DFT results

* Mg2RhPd9 (space group P4/mmm): r²SCAN Rh 4d electron count per atom (filled states) 8.2, Rh 4d-band center vs. E_F (occupied states) -2.37 eV, Pd 4d electron count per atom (filled states) 9.4, Pd 4d-band center vs. E_F (occupied states) -2.63 eV
* Sr2NH (space group Fd-3m): r²SCAN N 2p electron count per atom (filled states) 4.8, DOS-weighted average of E − E_VBM over occupied N 2p states -0.35 eV, H 1s electron count per atom (filled states) 1.6, DOS-weighted average of E − E_VBM over occupied H 1s states -3.14 eV
* Sc4NbZn5 (space group P4/mmm): r²SCAN Sc 3d electron count per atom (filled states) 2.2, Sc 3d-band center vs. E_F (occupied states) -1.62 eV, Nb 4d electron count per atom (filled states) 4.8, Nb 4d-band center vs. E_F (occupied states) -1.90 eV, Zn 3d electron count per atom (filled states) 9.9, Zn 3d-band center vs. E_F (occupied states) -7.30 eV
* Yb2GaPO6 (space group I4/m): r²SCAN Ga 4p electron count per atom (filled states) 0.7, Ga 4p-band center vs. E_F (occupied states) -8.90 eV, P 3p electron count per atom (filled states) 1.0, P 3p-band center vs. E_F (occupied states) -10.30 eV, O 2p electron count per atom (filled states) 4.7, O 2p-band center vs. E_F (occupied states) -6.81 eV
* Ba8In2Si (space group C2/m): r²SCAN Ba 5p electron count per atom (filled states) 6.0, Ba 5p-band center vs. E_F (occupied states) -14.52 eV, In 5s electron count per atom (filled states) 1.7, In 5s-band center vs. E_F (occupied states) -4.86 eV, In 5p electron count per atom (filled states) 3.7, In 5p-band center vs. E_F (occupied states) -0.79 eV
* Sr2RhPdBi2 (space group Ibam): r²SCAN+rVV10 Bi 6p electron count per atom (filled states) 4.0, Bi 6p-band center vs. E_F (occupied states) -2.81 eV
* LaOF (space group F-43m): r²SCAN F 2p electron count per atom (filled states) 5.4, DOS-weighted average of E − E_VBM over occupied F 2p states -4.10 eV
* La3Mg3IrPt2 (space group P-62m): r²SCAN Pt 5d electron count per atom (filled states) 9.0, Pt 5d-band center vs. E_F (occupied states) -3.47 eV